First-principles data

Formula & Symmetry & Method & Result \\
\hline
Au2Ge2Bi & I4/mmm & r²SCAN & free-carrier plasma energy without interband screening 5.89 eV; smallest principal Drude plasma energy ħω_p 4.01 eV; energy of the lowest plasmon mode 14.51 eV; localized surface plasmon resonance quality factor −ε1/ε2 at 633 nm 0.44; percentage of solar radiation absorbed by an opaque slab 25 %; luminous transmittance T_lum for a 10 nm thin film 12 % \\
Ni3MgCaB & P6/mmm & r²SCAN & free-carrier plasma energy without interband screening 3.97 eV; smallest principal Drude plasma energy ħω_p 3.21 eV; energy of the lowest plasmon mode 12.66 eV; localized surface plasmon resonance quality factor −ε1/ε2 at 633 nm 0.23; percentage of solar radiation absorbed by an opaque slab 41 %; luminous transmittance T_lum for a 10 nm thin film 29 % \\
ZrAsP & P4/nmm & r²SCAN & free-carrier plasma energy without interband screening 4.99 eV; smallest principal Drude plasma energy ħω_p 2.11 eV; energy of the lowest plasmon mode 19.24 eV; percentage of solar radiation absorbed by an opaque slab 45 %; luminous transmittance T_lum for a 10 nm thin film 17 %; energy width ΔE of the hyperbolic window 0.12 eV \\
SrNi2In & R-3m & r²SCAN & free-carrier plasma energy without interband screening 4.88 eV; smallest principal Drude plasma energy ħω_p 2.42 eV; energy of the lowest plasmon mode 11.08 eV; localized surface plasmon resonance quality factor −ε1/ε2 at 633 nm 0.14; percentage of solar radiation absorbed by an opaque slab 43 %; luminous transmittance T_lum for a 10 nm thin film 36 % \\
AuNi3La2Si4 & P-4m2 & r²SCAN & free-carrier plasma energy without interband screening 4.47 eV; smallest principal Drude plasma energy ħω_p 3.37 eV; energy of the lowest plasmon mode 15.42 eV; percentage of solar radiation absorbed by an opaque slab 46 %; luminous transmittance T_lum for a 10 nm thin film 31 %; energy width ΔE of the hyperbolic window 0.00 eV \\
Au3InSn & P21/m & r²SCAN & free-carrier plasma energy without interband screening 6.17 eV; smallest principal Drude plasma energy ħω_p 6.04 eV; energy of the lowest plasmon mode 11.17 eV; localized surface plasmon resonance quality factor −ε1/ε2 at 633 nm 0.96; percentage of solar radiation absorbed by an opaque slab 24 %; luminous transmittance T_lum for a 10 nm thin film 22 % \\
SnInAg2Sr & Imm2 & r²SCAN & free-carrier plasma energy without interband screening 4.67 eV; smallest principal Drude plasma energy ħω_p 3.85 eV; energy of the lowest plasmon mode 10.41 eV; percentage of solar radiation absorbed by an opaque slab 44 %; luminous transmittance T_lum for a 10 nm thin film 19 %; energy width ΔE of the hyperbolic window 0.00 eV \\
NiRu2Si & P4/mmm & r²SCAN & free-carrier plasma energy without interband screening 4.75 eV; smallest principal Drude plasma energy ħω_p 4.68 eV; energy of the lowest plasmon mode 21.42 eV; localized surface plasmon resonance quality factor −ε1/ε2 at 633 nm 0.11; percentage of solar radiation absorbed by an opaque slab 39 %; luminous transmittance T_lum for a 10 nm thin film 21 % \\
TiRh5Ga2 & I4/mmm & r²SCAN & free-carrier plasma energy without interband screening 3.07 eV; smallest principal Drude plasma energy ħω_p 2.51 eV; energy of the lowest plasmon mode 20.84 eV; percentage of solar radiation absorbed by an opaque slab 37 %; luminous transmittance T_lum for a 10 nm thin film 11 %; energy width ΔE of the hyperbolic window 0.00 eV \\
Ni2ScSi2 & P4/nmm & r²SCAN & free-carrier plasma energy without interband screening 5.03 eV; smallest principal Drude plasma energy ħω_p 4.47 eV; energy of the lowest plasmon mode 18.35 eV; percentage of solar radiation absorbed by an opaque slab 43 %; luminous transmittance T_lum for a 10 nm thin film 34 %; energy width ΔE of the hyperbolic window 0.00 eV \\
PtNiLa2C & P4/mmm & r²SCAN & free-carrier plasma energy without interband screening 4.22 eV; smallest principal Drude plasma energy ħω_p 3.63 eV; energy of the lowest plasmon mode 7.63 eV; percentage of solar radiation absorbed by an opaque slab 48 %; luminous transmittance T_lum for a 10 nm thin film 31 %; energy width ΔE of the hyperbolic window 0.00 eV \\
Sn3Ni2Ca3 & C2/m & r²SCAN & free-carrier plasma energy without interband screening 3.72 eV; smallest principal Drude plasma energy ħω_p 2.86 eV; energy of the lowest plasmon mode 12.96 eV; localized surface plasmon resonance quality factor −ε1/ε2 at 633 nm 0.30; percentage of solar radiation absorbed by an opaque slab 42 %; luminous transmittance T_lum for a 10 nm thin film 38 % \\